Calculated properties

Within ωB97M-V//ωB97X-D3(BJ), gaseous MnI(CO)5 (name: pentacarbonyliodomanganese) is found to have a Mn 3d share of the extra electron's orbital in the relaxed anion of 35 %, a I 5p share of the extra electron's orbital in the relaxed anion of 24 %, a C 2p share of the extra electron's orbital in the relaxed anion of 20 %, a O 2p share of the extra electron's orbital in the relaxed anion of 10 %, a C 2s share of the extra electron's orbital in the relaxed anion of 6 % and a share of the extra electron's orbital in the relaxed anion that lies outside the free atoms' occupied shells of 5 %.